Computed values

With TASK, we obtain for Au5Cs4K (No. 123) an effective mass of electrons of 0.33 m0. With HSE06+D3(BJ), we obtain for Bi2Sb4S4Te5 (Cm) an effective mass of electrons of 0.15 m0. With DFT (LDA), we obtain for a two-dimensional crystal of cadmium bromide (No. 186) (layer count 1) an effective mass of electrons of 0.34 m0. Calculations on F8Zn2Zr (No. 12) with DFT (r2SCAN) yield an effective mass of electrons of 0.87 m0. With PBEsol+D3(BJ), we obtain for BrI (No. 63) an effective mass of electrons of 0.65 m0. Calculations on Zn2GaNO2 (Cmc21) with DFT (PBEsol) yield an effective mass of electrons of 0.15 m0. Calculations on Ba2CaS4Sr (No. 10) with DFT (r2SCAN) (remark: doubtful) yield an effective mass of electrons of 0.45 m0. Calculations on OSb2Sr4 (No. 107) with MS2 yield an effective mass of electrons of 0.24 m0. Calculations on AuBrGaI3 (No. 1) with rev-vdW-DF2 yield an effective mass of electrons of 0.36 m0. With BLYP, we obtain for Ge5Si (P21) an effective mass of electrons of 0.12 m0. With DFT (r2SCAN), we obtain for Ba4CaF10 (No. 87) an effective mass of electrons of 0.54 m0. Calculations on a two-dimensional crystal of SSb4SeTe4 (No. 8) (thickness of 2 layers) with r2SCAN+D3(BJ) yield an effective mass of electrons of 0.13 m0. With DFT (LDA), we obtain for a two-dimensional crystal of Ga3In3Se4Te2 (No. 8) (thickness of 2 layers) an effective mass of electrons of 0.13 m0. With DFT (PBEsol), we obtain for Ag2CdS2Se2Si (No. 1) an effective mass of electrons of 0.12 m0. With DFT (r2SCAN), we obtain for Na5AsO4Te (P4/nmm) an effective mass of electrons of 0.35 m0. Calculations on strontium thioaluminate (No. 97) with DFT (PBEsol) yield an effective mass of electrons of 0.45 m0. Calculations on LaH2Cl (R-3m) with DFT (LDA) yield an effective mass of electrons of 2.69 m0. Calculations on a two-dimensional crystal of CuC4N2H4Cl2 (No. 12) (layer count 1) with HISS (remark: doubtful) yield an effective mass of electrons of 4.29 m0. With DFT (PBEsol), we obtain for BeCd4S5 (No. 82) an effective mass of electrons of 0.16 m0. With DFT (r2SCAN), we obtain for Ag4Al3InSe8 (No. 5) an effective mass of electrons of 0.15 m0. With HISS+SOC, we obtain for CsAcTe2 (R-3m) an effective mass of electrons of 0.46 m0. Calculations on a two-dimensional crystal of F6NiSn2 (No. 147) (thickness of 2 layers) with rVV10 yield an effective mass of electrons of 2.69 m0. Calculations on CsKSSr2Te2 (No. 8) with DFT (PBEsol) yield an effective mass of electrons of 0.27 m0. With DFT (r2SCAN), we obtain for HfN8O4Zr7 (No. 44) (remark: doubtful) an effective mass of electrons of 0.37 m0.